Crystal	Symmetry	Method	DOS near EF (about ±0.4 eV) [states/eV per atom]	Voigt–Reuss–Hill shear modulus [GPa]	Isotropic Young's modulus in the Voigt–Reuss–Hill (VRH) scheme [GPa]	Poisson's ratio (Hill)	Polycrystalline longitudinal elastic wave velocity vl [km/s]	Polycrystalline transverse sound velocity [km/s]
ScGe	P2_1/m, #11	HSE06	0.387	65.40	160.7	0.228	6.014	3.569